Computed values

DFT-LDA predicts that B1 MgO (+0.5% [111] uniaxial strain) has an E_strain of 0.260 meV/atom and a uniaxial stress (tension positive) of 1.806 GPa. rev-vdW-DF2 predicts that CuIn3Sb2Te2 in P-4m2 (-3% uniaxial strain along [100]) (remark: doubtful: the cell isn't fully relaxed) has an E_strain of 3.925 meV/atom and a uniaxial stress (tension positive) of -1.357 GPa. r²SCAN predicts that orthorhombic Bi₂SiO₅ in Cmc2₁ (-2% [100] uniaxial strain) has an E_strain of 1.743 meV/atom and a uniaxial stress (tension positive) of -1.964 GPa. r2SCAN+D4 gives rhombohedral Hg1 Mg1 S4 Zn2 in R3m (+2.4% (0001) biaxial strain, out-of-plane dimension fixed) an E_strain of 11.37 meV/atom and a half-trace of the in-plane stress tensor (compression negative) of 3.343 GPa. r²SCAN gives BN in F-43m (+3.6% uniaxial strain along [001]) an E_strain of 17.97 meV/atom and a uniaxial stress (tension positive) of 27.36 GPa. HSE03 predicts that NiAs-type SnCu in P63/mmc (-1.2% biaxial strain in the (10-10) plane) has an E_strain of 2.415 meV/atom and a half-trace of the in-plane stress tensor (compression negative) of -1.673 GPa. GGA-PBEsol predicts that wurtzite InAs in P6₃mc (+0.8% [0001] uniaxial strain) has an E_strain of 0.529 meV/atom and a uniaxial stress (tension positive) of 0.753 GPa. PET-OMAD-S (machine-learned potential) gives monoclinic Ag2 Ge1 S3 in Cc (ε_biax = -0.5% in the (010) plane) an E_strain of 0.318 meV/atom and a half-trace of the in-plane stress tensor (compression negative) of -0.453 GPa. GGA-PBEsol predicts that Ag2CdSnS4 in Pm (+1.5% uniaxial strain along [100]) has an E_strain of 0.985 meV/atom and a uniaxial stress (tension positive) of 0.891 GPa. r²SCAN predicts that 15R-ZnS in R3m (-4.5% uniaxial strain along [1-100], other dimensions held) has an E_strain of 16.57 meV/atom and a uniaxial stress (tension positive) of -6.149 GPa. r²SCAN predicts that orthorhombic Pd1 Pt1 Ta2 in Cmmm (+1.5% (001) biaxial strain, out-of-plane dimension fixed) (remark: doubtful) has an E_strain of 12.77 meV/atom. Tersoff (force field) predicts that zinc blende BeO (ε_biax = +1% in the (110) plane) has an E_strain of 2.371 meV/atom and a half-trace of the in-plane stress tensor (compression negative) of 5.036 GPa. DFT-LDA gives tetragonal Mg1 O3 Zn2 in I4̄m2 (ε_biax = +2% in the (001) plane) an E_strain of 2.224 meV/atom and a half-trace of the in-plane stress tensor (compression negative) of 1.522 GPa. r²SCAN predicts that Cs2AuCl in Cmcm (+2.4% biaxial strain in the (001) plane, other dimensions held) has an E_strain of 4.223 meV/atom and a half-trace of the in-plane stress tensor (compression negative) of 0.633 GPa. rigid-ion Morse (force field) gives orthorhombic Mg2 O4 Si1 in Cmc2₁ (ε_biax = +1.2% in the (001) plane) an E_strain of 2.569 meV/atom and a half-trace of the in-plane stress tensor (compression negative) of 3.674 GPa. PET-MAD-S 1.6+D3(BJ) (machine-learned potential) gives monoclinic Ca3 O6 W1 in C2/m (-3% [100] uniaxial strain) an E_strain of 7.205 meV/atom and a uniaxial stress (tension positive) of -5.937 GPa.